DFT results

Q: What does HSE give for TlNbOCl4 (C2)?
A: The calculated bandgap energy is 2.62 eV.

Task: estimate the r2SCAN+rVV10 result for Zr(OH)2S (P4mm, #99).
Answer: calculated bandgap energy 2.35 eV

Q: What does HSE give for RbTe (Pbam, #55)?
A: The calculated bandgap energy is 1.61 eV.

Q: What does HSE give for Cs3As2Br9 (P-3m1, #164)?
A: The calculated bandgap energy is 2.55 eV.